Calculated properties

TaTi<sub>2</sub>Si<sub>2</sub> (space group P4/mbm, #127)
functional: SevenNet-0 (machine-learned potential)
wavenumber of the lowest-lying optical phonon at the Brillouin zone centre (negative if imaginary): 66.58 cm-1

TlSbF4 (space group C2)
functional: r2SCAN meta-GGA
average of the 4 shortest interatomic distances from the Sb site: 2.016 Å

Al<sub>2</sub>Fe<sub>2</sub>ReCr<sub>3</sub> (space group Fmmm, #69)
functional: optB88-vdW
remark: doubtful: it includes the strain energy of another functional's geometry
energy relative to the composition-weighted average of Cr<sub>2</sub>FeAl and Re<sub>2</sub>FeAl in their Pmmm forms: -22.49 meV atom⁻¹

Al<sub>3</sub>RhRu<sub>3</sub>Ta (space group Amm2, #38)
functional: MACE-MPA-0 (machine-learned potential)
formation energy: -0.77 eV per atom

Ga<sub>2</sub>In<sub>3</sub>As<sub>4</sub>Sb (space group R3m, #160), +2% biaxial strain in the (0001) plane, other dimensions held
functional: DFT (PBEsol)
remark: without LO-TO splitting
maximum zone-center phonon frequency (no LO-TO splitting): 243 cm-1

CaLaCu4 (space group Imm2)
functional: DFT (PBEsol)
incompressibility: 70 GPa

V<sub>2</sub>NbTaO<sub>10</sub> (space group Amm2, #38)
functional: PET-OMat-S (machine-learned potential)
remark: without LO-TO splitting
maximum zone-center phonon frequency (no LO-TO splitting): 960 cm-1

In<sub>2</sub>Ga<sub>4</sub>P<sub>3</sub>Bi<sub>3</sub> (space group P3m1, #156)
functional: r2SCAN meta-GGA
crystal density: 6.123 g/cm3
average nearest-neighbor distance: 2.532 Å
lattice parameter along the a axis: 4.259 Å
c-axis length: 21.21 Å
average of the 4 shortest interatomic distances from the Bi site: 2.739 Å

PbSr<sub>2</sub>O<sub>4</sub> (space group Cmce, #64), on the lattice of Sr2SnO4
functional: r2SCAN meta-GGA
average nearest-neighbor distance: 2.172 Å
average of the 6 shortest interatomic distances from the Pb site: 2.104 Å

Al<sub>2</sub>NiMo (space group Fm-3m, #225), +2% biaxial strain in the (001) plane
functional: DFT (PBEsol)
remark: without LO-TO splitting
maximum zone-center phonon frequency (no LO-TO splitting): 322 cm-1

Na<sub>3</sub>Cs<sub>3</sub>As<sub>2</sub> (space group R-3m, #166)
functional: DFT (PBEsol)
remark: doubtful: the gap is so narrow that the bands may be inverted
effective mass of electrons: 0.13 mₑ

Sr<sub>3</sub>BaC<sub>8</sub> (space group C2, #5)
functional: PET-OMat-S (machine-learned potential)
aggregate shear-wave velocity V<sub>S</sub>: 2.030 km s⁻¹
Debye characteristic temperature from elastic data: 248.2 K